Q: What does r2SCAN+rVV10//rev-vdW-DF2 give for RhH(PF3)4(ads) on CO-precovered Rh(111) with a CO areal density of 5.7 × 10^14 cm⁻² (1.57 nm² of surface per periodic cell) (remark: the same calculation in rev-vdW-DF2 missed its lab check on clean surfaces; the slab's lower magnetic state isn't used)?
A: The ΔE_ads (negative for stable adsorption) is -2.26 eV.

Q: What does ωB97M-V//r2SCAN+rVV10 give for Cl2 on Ge(100)(2×1) with a single OH and a single H on each dimer, the OH groups aligned on one side of the row (molecular adsorption, coverage 0.78 nm⁻²) (remark: not checked against measurements; at best metastable, as a reacted form is lower in r2SCAN+rVV10)?
A: The binding energy to the surface (negative if bound) is -0.29 eV.

Task: estimate the r2SCAN+rVV10 result for EtOH adsorbed on bare tetragonal SrTiO3(001), TiO2-ended (molecular adsorption, coverage 0.83 nm⁻²) (remark: the real surface's reconstruction is left out).
Answer: binding energy to the surface (negative if bound) -1.23 eV

Q: What does optB88-vdW//rev-vdW-DF2 give for SiH3CH3 adsorbed on the CH3-precovered Si-terminated CoSi2(111) surface (5.4 CH3/nm²) (1.12 nm² of surface per periodic cell) (remark: the same calculation in rev-vdW-DF2 missed its lab check on clean surfaces; the surface itself rearranges)?
A: The ΔE_ads (negative for stable adsorption) is -0.45 eV and the weakening of adsorption relative to the clean surface (positive if weaker) is -0.10 eV.

Q: What does r2SCAN+rVV10//rev-vdW-DF2 give for Mo((CH3)3CN)2(N(CH3)2)2 adsorbed on Mo(321) precovered with 16.2 B per nm² (1.67 nm² cell) (remark: the same calculation in rev-vdW-DF2 missed its lab check on clean surfaces; an adsorbed state may be short-lived)?
A: The ΔE_ads (negative for stable adsorption) is -4.38 eV.

Task: estimate the rev-vdW-DF2 result for Ru(tmm)(CO)3 adsorbed on Al-terminated RuAl(100) precovered with 14.9 Al per nm² (1.61 nm² cell, tmm: trimethylenemethane) (remark: this method missed its lab check on clean surfaces; the surface itself rearranges; an adsorbed state may be short-lived; the layer is metastable).
Answer: ΔE_ads (negative for stable adsorption) -2.29 eV

Q: What does rev-vdW-DF2//r2SCAN+rVV10 give for pyridine adsorbed on hydroxylated monoclinic ZrO2(-111), with 2.3 terminal OH, 2.3 bridging OH and 2.3 H2O per nm² (molecular adsorption, coverage 0.75 nm⁻²) (remark: not checked against measurements)?
A: The binding energy to the surface (negative if bound) is -1.19 eV.

Q: What does optB88-vdW//rev-vdW-DF2 give for H2(ads) on Ir(211) at a preadsorbed hfac coverage of 2.2 nm⁻² (1.82 nm² cell, hfac: hexafluoroacetylacetonate) (remark: the same calculation in rev-vdW-DF2 missed its lab check on clean surfaces; it may split as it lands)?
A: The ΔE_ads (negative for stable adsorption) is -0.30 eV.

Task: estimate the optB88-vdW//rev-vdW-DF2 result for AlCl(ads) on Ni2Al3(10-11) with Al termination (remark: the same calculation in rev-vdW-DF2 missed its lab check).
Answer: ΔE_ads (negative for stable adsorption) -2.19 eV and energy of formation from Al(s), HCl(g) and H2(g) -1.99 eV

Task: estimate the rev-vdW-DF2 result for adsorbed NiCl2 on the Ni-terminated δ-phase Ni2Si(100) slab (lattice parameters b < a < c) with a preadsorbed I coverage of 5.7 nm⁻² (1.05 nm² of surface per periodic cell) (remark: this method missed its lab check on clean surfaces; it may split as it lands).
Answer: ΔE_ads (negative for stable adsorption) -3.68 eV and weakening of adsorption relative to the clean surface (positive if weaker) 0.21 eV

Q: What does RPBE//rev-vdW-DF2 give for SiF4 adsorbed on silicon-terminated RhSi(011) with the MnP structure (lattice axes b < a < c) and a precoverage of 15.2 Si per nm² (1.58 nm² of surface per periodic cell) (remark: the same calculation in rev-vdW-DF2 missed its lab check on clean surfaces)?
A: The ΔE_ads (negative for stable adsorption) is 0.11 eV and the weakening of adsorption relative to the clean surface (positive if weaker) is 0.01 eV.

Q: What does RPBE//rev-vdW-DF2 give for HCOOH(ads) on O-precovered Ru(0001) with an O areal density of 9.8 × 10^14 cm⁻² (1.02 nm² of surface per periodic cell) (remark: the same calculation in rev-vdW-DF2 missed its lab check on clean surfaces)?
A: The ΔE_ads (negative for stable adsorption) is -0.11 eV and the weakening of adsorption relative to the clean surface (positive if weaker) is 0.07 eV.

Q: What does RPBE//rev-vdW-DF2 give for Al[CH3C(NCH3)2](C2H5)2 adsorbed at the Al-terminated (100) facet of NiAl (Me-amd: N,N'-dimethylacetamidinate) (remark: the same calculation in rev-vdW-DF2 missed its lab check; a bond is so stretched that an adsorbate may be little more than its pieces)?
A: The ΔE_ads (negative for stable adsorption) is -1.00 eV and the E_form using solid Al and CH4, NH3 and H2 gases as references is 6.56 eV.

Q: What does r2SCAN+rVV10//rev-vdW-DF2 give for the SiCl4 adsorbate on the CoSi(100) slab with mixed Co–Si termination and a pre-existing Co adlayer of 20.5 atoms/nm² (1.17 nm² of surface per periodic cell) (remark: the same calculation in rev-vdW-DF2 missed its lab check on clean surfaces; the energy of spin polarization is rev-vdW-DF2's; the slab's lower magnetic state isn't used)?
A: The ΔE_ads (negative for stable adsorption) is -0.92 eV.

Task: estimate the rev-vdW-DF2 result for atomic Cl coadsorbed with a pre-existing I adlayer (5.9 atoms nm⁻²) on Si-terminated Mo3Si(110) (1.35 nm² of surface per periodic cell) (remark: this method missed its lab check on clean surfaces).
Answer: ΔE_ads (negative for stable adsorption) -2.48 eV and weakening of adsorption relative to the clean surface (positive if weaker) 0.86 eV

Task: estimate the rev-vdW-DF2 result for SiFI3 on Si-terminated ZrSi2(021) (cell axes c < a < b) (remark: this method missed its lab check; some starts fell apart, so it may be short-lived).
Answer: ΔE_ads (negative for stable adsorption) -0.83 eV and formation energy referenced to gas-phase HF, SiH4, HI and H2 -3.99 eV